SnGe$_4$Se$_2$Te$_3$ [R3m]; MACE-MPA-0 (machine-learned potential); heat of formation -0.2 eV/atom
AgCu$_7$ [P2/m], neutral Cu vacancy (site 1 of 5), 32-atom cell, Cu-rich; r2SCAN; defect formation energy 1.2 eV
Ti$_2$Al$_3$, film with its surfaces parallel to the (100) planes, about 8 Å thick ({110} on the underlying cubic axes), with Mg for the outermost Al; r2SCAN; calculated band gap 0.0 eV
ZrNb$_2$V$_3$Ir$_2$ [C2]; PET-MAD-S 1.6 (machine-learned potential); bulk modulus K 182 GPa
orthorhombic germanium monoselenide, substitutional Bi impurity at the Se site, 1 in 16; PET-OMat-S (machine-learned potential) (remark: doubtful: it includes the strain energy of another functional's geometry); substitution energy E$_{sub}$ 1.6 eV
GaAlTeS [P3m1]; HSE06+D3(BJ); calculated maximum gap around the Fermi energy 1.430 eV; calculated HOMO-LUMO energy gap ΔE$_{HL}$ 1.430 eV
ScAl$_3$Te$_6$ [R3]; SCAN+rVV10; heat of formation -0.6 eV/atom
Sr$_2$Pt$_3$InGe$_4$ [P$\bar{4}$m2], neutral Pt antisite on the Ge site (site 2 of 3), 30-atom cell, from the pure elements; AM05 (remark: doubtful: it includes the strain energy of another functional's geometry); defect formation energy 0.7 eV
Zr$_3$Nb$_3$Au$_2$ [R32]; PBEsol; cell volume per atom 19 Å³ per atom
ScCoTiSi2 [C2/m], (010) surface, 5.8 Å film; r2SCAN; surface energy σ 2.3 J/m^2
Sc$_3$Ir$_2$CoSn$_3$ [P$\bar{6}$2m], substitutional Nb impurity at the Sc site, 1 in 9; vdW-DF-C09 (remark: doubtful); D(E) averaged from about 0.4 eV below to about 0.4 eV above E$_F$ 0.515 states/eV per atom; total spin moment m$_s$ of the cell 0.001 μ_B; largest local magnetic moment (spin contribution) 0.001 μ_B
Fe$_4$Pd$_5$ [I4/mmm]; PET-OMat-S (machine-learned potential); lowest ω$_{opt}$(Γ) (< 0 if imaginary) 85.01 cm⁻¹